{"compound": "BiScS3", "space_group": "Pnma", "method": "r2SCAN+rVV10", "formation energy [eV per atom]": -1.33}
{"compound": "Ag2GaAlSe4", "space_group": "I-4", "method": "DFT-r2SCAN", "electronic permittivity by r2SCAN": 6.83}
{"compound": "Ca4TeSe3", "space_group": "R3m", "method": "r2SCAN+rVV10", "Debye mean of the sound speeds [km/s]": 1.22, "highest sound speed in any direction [km/s]": 4.01, "lowest sound speed in any direction [km/s]": 0.63, "acoustic impedance of a polycrystal [MRayl]": 10.7, "least lattice thermal conductivity at 300 K by Cahill's model [W/(m K)]": 0.28}
{"compound": "pyrochlore Y2Pt2O7", "method": "DFT-r2SCAN", "formation energy [eV per atom]": -2.25}
{"compound": "monoclinic InNbO4", "system": "start: r²SCAN", "method": "G0W0 from r2SCAN", "least direct gap by G0W0 from r2SCAN [eV]": 5.28, "excess of the least direct gap over the band gap by G0W0 from r2SCAN [eV]": 0.15}
{"compound": "Sc8C2N3", "space_group": "C2/m, no. 12", "method": "r2SCAN, at 300 K with vibrations", "volume at 300 K with vibrations by r2SCAN [Å³ per atom]": 15.24}
{"compound": "Cu3PS4", "space_group": "Pmn21, no. 31", "method": "r2SCAN+D4", "net magnetic moment [μB per atom]": 0.00}
{"compound": "CoRu3 intermetallic", "space_group": "Pm-3m, no. 221", "method": "DFT-r2SCAN", "density [g/cm³]": 11.76, "energy above competing phases [meV/atom]": 229, "cohesive energy [eV/atom]": 5.68, "states at Fermi level [per eV per atom]": 0.90}